First-principles data

(0001)-oriented wurtzite Al0.67Sc0.33N between shorted (111)-oriented platinum electrodes, 8 cation planes thick, ordered alloy with zigzag chains of the rarer cation, fcc Pt strained to fit the film, abrupt single-domain model, with 2/3 N added for each outermost cation at its top interface, polarized away from the top interface
functional: spin-polarized r²SCAN+rVV10 on geometries relaxed without spin
remark: not checked against measurements; an electrode reconstructed; includes any change in the interface's reconstruction
formation energy with respect to the stoichiometric interface and N2 at 0 K, without corrections: 1.15 eV per N added